LaCr(PO4)2 (space group P-3) by HSE06 => calculated energy band gap 5.40 eV
CsNiVBr6 (space group C2) by HSE06 => calculated energy band gap 2.56 eV
In3SnBr5 (space group P212121) by HSE06 => calculated energy band gap 2.65 eV
LaHCl2 (space group R3m) by r²SCAN+rVV10 => calculated energy band gap 4.67 eV
Y2NpO6 (space group Immm) by HSE06 => calculated energy band gap 2.29 eV
Ba2YNpO6 (space group C2/m) by r²SCAN+U => calculated energy band gap 1.80 eV
Cr(NH3)F3 (space group Aem2) by HSE06 => calculated energy band gap 5.15 eV
K4Ho3BiTe8 (space group R-3m) by HSE06 (remark: 4f levels left out) => calculated energy band gap 2.34 eV
NaCa2PuBr8 (space group P2/m) by HSE06 => calculated energy band gap 3.38 eV
K2Ag2NpSe4 (space group C2/m) by HSE06 => calculated energy band gap 1.37 eV
Y5MgIn3 (space group P63/mcm) by r2SCAN => calculated energy band gap 0.00 eV
CuSeO3 (space group Pbca) by HSE06 => calculated energy band gap 3.46 eV; vs measured: CuSeO3 (phase not stated): band gap = 3.9 eV
K2RhOs3O12 (space group R-3m) by HSE06 => calculated energy band gap 0.07 eV
Na2Al2Si3O10·2H2O (space group Fdd2) by HSE06 => calculated energy band gap 6.41 eV
Na2SnGeBr6 (space group R3) by r²SCAN+rVV10 => calculated energy band gap 2.71 eV
CoMnTe6 (space group R-3) by HSE06 => calculated energy band gap 0.00 eV
BaSr(SO3)2 (space group C2/c) by r2SCAN => calculated energy band gap 4.92 eV
InOF (space group P41212) by HSE06 => calculated energy band gap 3.20 eV
C14H17N3S (space group P-1) by HSE06 => calculated energy band gap 2.42 eV
Ge4Te3Se (space group R3m) by GW (G0W0@r²SCAN) => calculated energy band gap 0.52 eV
Li2PrDyO2Se2 (space group P4mm) by HSE06 (remark: 4f levels left out) => calculated energy band gap 3.48 eV
MoTeS (space group P63mc) by HSE06 => calculated energy band gap 0.94 eV
ζ-Fe2C by HSE06 => calculated energy band gap 0.00 eV
V12O29 (space group P-1) by HSE06 => calculated energy band gap 1.15 eV
K2RhF8 (space group C2/m) by HSE06 => calculated energy band gap 2.16 eV
BaEuVO4 (space group C2) by r²SCAN+U => calculated energy band gap 0.00 eV
K2ReO4 (space group C2/m) by HSE06 => calculated energy band gap 2.19 eV
Tl2TeO2F4 (space group C2/m) by HSE06 => calculated energy band gap 4.06 eV
Chevrel phase CaMo6S8 by HSE06 => calculated energy band gap 0.00 eV; vs measured: band gap = 0 eV (Chevrel phase, a metal, no gap)
La4Ni3O8 (space group I4/mmm) by HSE06 => calculated energy band gap 1.48 eV
NbIrS4 (space group Pmn21) by HSE06 => calculated energy band gap 0.87 eV
SrPdSn (space group P-62m) by HSE06 => calculated energy band gap 0.00 eV